At the SOGGA level, Pt substituting for Co in Co2CuAl2 (space group R-3m) (1 in 14) (remark: doubtful: it includes the strain energy of another functional's geometry) shows a substitution energy E_sub of -1.09 eV.

At the r2SCAN meta-GGA level, Fe5PtPdNi3(010) surface (space group Amm2, #38) (3.6 Å film) shows a vacuum work function of 4.63 eV.

According to r2SCAN meta-GGA, a neutral Mg-on-Zn antisite (MgZn) (15-fold site) in MgCu6Zn6 (space group P6/mmm, #191) (39-atom cell) has a mean outward relaxation of the nearest neighbours around the defect of 0.022 Å and a greatest distance moved by any host atom of 0.059 Å.

According to HSE06 hybrid DFT, trirutile NiTa2O6(100) surface (9.5 Å film) has a maximum local spin moment of 1.748 μB.

According to HISS, Sc5Bi4Te(100) surface (space group I4/m, #87) (9.3 Å film) (remark: doubtful: it includes the strain energy of another functional's geometry) has a surface formation energy of 0.70 J m-2.

According to DFT (PBEsol), hexagonal TaSi2(11-20) surface (3.2 Å film) has a vacuum work function of 4.53 eV. When TaSi2 (P6222) is measured, the work function is 4.71 eV (298 K).

At the vdW-DF3-opt2 level, a neutral Hf vacancy (VHf) in HfTi3P2 (space group I4mm, #107) (30-atom cell) shows a density of states within about 0.4 eV of the Fermi energy of 0.720 states/eV per atom.

At the HSE06 hybrid DFT level, NaSrAs (space group F-43m, #216) shows a calculated width of the largest electronic gap close to EF of 1.991 eV and a calculated HOMO-LUMO gap of 1.991 eV.

According to r2SCAN meta-GGA, Ga3PAsSb (space group P3m1, #156) has a lattice parameter a of 4.070 Å and a c-axis lattice parameter of 19.95 Å.

At the DFT (PBEsol) level, Te-site I (ITe) (site 1 of 2) in Cd7S2Se3Te2 (space group Cm, #8) (1 in 6) shows a substitution energy E_sub of 0.19 eV.

At the DFT-LDA level, FeRh2Al3(101) surface (space group P4/mmm, #123) (8.3 Å film) shows a calculated electronic band gap of 0.00 eV.

According to vdW-DF-C09, IrIn3(110) surface (space group Pnma, #62) (11.1 Å film) (remark: doubtful: it includes the strain energy of another functional's geometry) has a surface formation energy of 1.15 J m-2.

According to DFT (PBEsol), Ba2Pd4As2BiSb (space group Cmcm, #63) (remark: doubtful: it relaxed to a cell whose proportions differ from the given one's by over 8%) has a density of states within about 0.4 eV of the Fermi energy of 0.439 states/eV per atom and a mixing enthalpy with respect to I4/mmm BaPd2AsSb and I4/mmm BaPd2AsBi of 1.903 meV per atom.

At the HSE06 hybrid DFT level, AuSn(100) surface (space group Pnma, #62) (13.0 Å film) (remark: doubtful: it includes the strain energy of another functional's geometry) shows a surface formation energy of 0.64 J m-2.

According to BEEF-vdW, a neutral Ta vacancy (VTa) (next to 3 Mo, 4 Si and 8 Ta) in Ta3MoSi2 (space group Fmm2, #42) (36-atom cell) has a density of states within about 0.4 eV of the Fermi energy of 0.665 states/eV per atom.

At the DFT-LDA level, the (001) surface of Ru2CoAl2 (space group I4/mmm) (14.0 Å film) shows a net spin moment of 0.48 μ_B/atom.

According to HSE06 hybrid DFT, MgCd6ZnSe8 (space group P-42m, #111) has a calculated width of the largest electronic gap close to EF of 1.809 eV and a calculated HOMO-LUMO gap of 1.809 eV.

At the HSE06 hybrid DFT level, Hg2ZnCd3S2Se4 (space group P1, #1) shows a Debye temperature from elastic constants of 196.1 K.

According to HISS, Cd3Zn2S5(100) surface (space group C2, #5) (8.9 Å film) has an E_vac − E_CBM of 4.32 eV.

At the HSE06 hybrid DFT level, Al substituting for Zn in Sc4Ru2ZnGa (space group R-3m) (1 in 4) shows a density of states within about 0.4 eV of the Fermi energy of 0.418 states/eV per atom.

At the r2SCAN meta-GGA level, Se-site B (BSe) (3-fold site) in Chevrel-phase Mo3Se4 (1 in 16) shows a lattice parameter a of 9.754 Å, a c-axis lattice parameter of 11.34 Å, an average distance from the dopant site to its 3 nearest neighbors of 2.060 Å and a ΔV/V (per-atom volumes) of -0.480 %.

At the r²SCAN+rVV10 level, YGaCl4 (space group C2/m, #12) shows a bulk modulus B of 16 GPa.

At the DFT-LDA level, CaScTiPt2(100) surface (space group I-4m2, #119) (10.9 Å film) shows a vacuum work function of 3.67 eV.

At the r²SCAN+SOC level, VIr5(010) surface (space group Cmmm, #65) (11.4 Å film) shows a vacuum work function of 5.10 eV.

At the r²SCAN+D3(BJ) level, TiPtO4(110) surface (space group I4_1md, #109) (13.8 Å film) shows a surface formation energy of 1.85 J m-2.

According to r2SCAN meta-GGA, CuInSnSe4 (space group Imma) has an average volume per atom of 24.2 Å³ per atom.

At the revTPSS level, a neutral Hf-on-Al antisite in Hf4AlC2Te (space group P-6m2) (32-atom cell, from the pure elements) (remark: doubtful: it includes the strain energy of another functional's geometry) shows a formation enthalpy of 1.64 eV.

At the BEEF-vdW level, Si-site Sb (SbSi) in Al5Si (space group P31m, #157) (1 in 12) shows a density of states within about 0.4 eV of the Fermi energy of 0.432 states/eV per atom.

At the r2SCAN meta-GGA level, HfTaPd6 (space group P6_3/mmc, #194) shows a density of states within about 0.4 eV of the Fermi energy of 0.309 states/eV per atom.

According to DFT (PBEsol), CdF2(110) surface (space group P4_2/mnm, #136) (14.5 Å film) has an ionization potential (IP) of 8.09 eV. Experiment gives CdF2 (Fm-3m) an ionisation energy of 11.7 eV (photoemission threshold, UPS).

At the DFT (PBEsol) level, a neutral La vacancy (next to 1 La, 12 Ni and 3 Sc) in La3ScNi8 (space group Cm) (36-atom cell) shows a density of states within about 0.4 eV of the Fermi energy of 0.688 states/eV per atom.

At the HSE03 level, the (100) surface of ZrS (space group P4/nmm) (8.9 Å film) shows a calculated electronic band gap of 0.00 eV. When bulk ZrS (NaCl type, Fm-3m) is measured, the band gap is 0 eV (a metal, no gap).